ionizing collision of an electron with a free SnCl3I molecule producing SnCl2I + Cl⁺ + 2e | r²SCAN-D4//ωB97X-D3(BJ) (remark: not checked against measurements) | thermochemical threshold energy at 0 K 16.42 eV
dissociative electron attachment to gas-phase MoCl yielding Cl⁻ and Mo | r²SCAN-D4//ωB97X-D3(BJ) (remark: not checked against measurements) | thermochemical threshold energy at 0 K 0.20 eV
Cl⁻ formation from gaseous Si(GeH3)Cl3 by electron-induced ion-pair dissociation, leaving Si(GeH3)Cl2⁺ | ωB97M-V//ωB97X-D3(BJ) (remark: not checked against measurements) | thermochemical threshold energy at 0 K 8.19 eV
gas-phase dissociative ionization e⁻ + TiCp(OMe)2 → Ti(OMe)2 + Cp⁺ + 2 e⁻ | r²SCAN-D4//ωB97X-D3(BJ) (remark: not checked against measurements) | thermochemical threshold energy at 0 K 12.19 eV
the gas-phase dissociative ionization e⁻ + C(OH)2 → C(OH)⁺ + OH + 2 e⁻ | r²SCAN-D4//ωB97X-D3(BJ) (remark: not checked against measurements) | thermochemical threshold energy at 0 K 12.76 eV
fragmentation of gaseous ReO3(NH2) into ReO3 and NH2⁻ upon electron capture | r²SCAN-D4//ωB97X-D3(BJ) (remark: not checked against measurements) | thermochemical threshold energy at 0 K 3.51 eV
gas-phase dissociative electron attachment e⁻ + AlMe(OH)2 → Al(OH)2⁻ + CH3 | PBE0-D3(BJ)//ωB97X-D3(BJ) (remark: not checked against measurements) | thermochemical threshold energy at 0 K 2.13 eV
gas-phase electron-impact dissociative ionization e + GeH2I2 → GeHI2⁺ + H + 2e | r²SCAN-D4//ωB97X-D3(BJ) (remark: not checked against measurements) | thermochemical threshold energy at 0 K 10.73 eV
gas-phase dissociative ionization e⁻ + AlMe(SMe) → Al(SMe)⁺ + CH3 + 2 e⁻ | PBE0-D3(BJ)//ωB97X-D3(BJ) (remark: not checked against measurements) | thermochemical threshold energy at 0 K 9.94 eV
gas-phase dissociative electron attachment e⁻ + BCl(OiPr) → BCl + OiPr⁻ | r²SCAN-D4//ωB97X-D3(BJ) (remark: not checked against measurements) | thermochemical threshold energy at 0 K 2.76 eV
NCC⁻ + CH⁺ ion-pair channel of gas-phase HC3N under electron impact, parent molecule: cyanoacetylene | PBE0-D3(BJ)//ωB97X-D3(BJ) (remark: not checked against measurements) | thermochemical threshold energy at 0 K 17.34 eV
ionizing collision of an electron with a free SiH2(NiPr2) molecule producing SiH(NiPr2) + H⁺ + 2e | CCSD(T)//ωB97X-D3(BJ) (remark: not checked against measurements) | thermochemical threshold energy at 0 K 15.69 eV
formation of the RuH2⁺/O⁻ ion pair (cation rearranged) in electron collisions with free Ru(O)H2 molecules | r²SCAN-D4//ωB97X-D3(BJ) (remark: not checked against measurements) | thermochemical threshold energy at 0 K 11.70 eV
gas-phase dissociative ionization e⁻ + SnMe3(NH2) → SnMe3⁺ + NH2 + 2 e⁻ | r²SCAN-D4//ωB97X-D3(BJ) (remark: not checked against measurements) | thermochemical threshold energy at 0 K 9.47 eV
dissociative electron attachment to gas-phase SO2Br yielding Br⁻ and SO2 | r²SCAN-D4//ωB97X-D3(BJ) (remark: not checked against measurements) | thermochemical threshold energy at 0 K -2.86 eV
gas-phase dissociative ionization e⁻ + GaH(NMe2)2 → GaH(NMe2) + NMe2⁺ + 2 e⁻ | B2GP-PLYP-D3(BJ)//ωB97X-D3(BJ) (remark: not checked against measurements; a ground state's spin is unsure; the ion is taken intact, though it has a lower isomer) | thermochemical threshold energy at 0 K 12.06 eV
electron-induced dipolar dissociation (DD) of an isolated AuBr molecule into Au⁺ and Br⁻ | r²SCAN-D4//ωB97X-D3(BJ) (remark: not checked against measurements) | thermochemical threshold energy at 0 K 9.01 eV
gas-phase ion-pair formation e⁻ + AlHMeCl → AlHCl⁺ + CH3⁻ + e⁻ | CCSD(T)//ωB97X-D3(BJ) (remark: not checked against measurements) | thermochemical threshold energy at 0 K 10.89 eV
gas-phase electron-impact dissociative ionization e + TiHF → TiF⁺ + H + 2e | B2GP-PLYP-D3(BJ)//ωB97X-D3(BJ) (remark: not checked against measurements) | thermochemical threshold energy at 0 K 9.64 eV
the gas-phase dissociative electron attachment e⁻ + Zr(MeCp)2(OMe) → Zr(MeCp)(OMe)⁻ + MeCp | PBE0-D3(BJ)//ωB97X-D3(BJ) (remark: not checked against measurements; a ground state's spin is unsure) | thermochemical threshold energy at 0 K 4.01 eV
gas-phase dissociative electron attachment e⁻ + TiCp(OH)3 → TiCp(OH)2⁻ + OH | PBE0-D3(BJ)//ωB97X-D3(BJ) (remark: not checked against measurements; a ground state's spin is unsure) | thermochemical threshold energy at 0 K 3.86 eV
gas-phase dissociative ionization e⁻ + SiEt(OMe) → SiEt + OCH3⁺ (rearranged) + 2 e⁻ | r²SCAN-D4//ωB97X-D3(BJ) (remark: not checked against measurements) | thermochemical threshold energy at 0 K 11.88 eV
gas-phase dissociative electron attachment e⁻ + BMe2(OCH2CF3) → BMe(OCH2CF3) + CH3⁻ | ωB97M-V//ωB97X-D3(BJ) (remark: not checked against measurements) | thermochemical threshold energy at 0 K 4.46 eV
the gas-phase dissociative ionization e⁻ + SiH2(SH) → SiH(SH)⁺ + H + 2 e⁻ | ωB97M-V//ωB97X-D3(BJ) (remark: not checked against measurements) | thermochemical threshold energy at 0 K 10.98 eV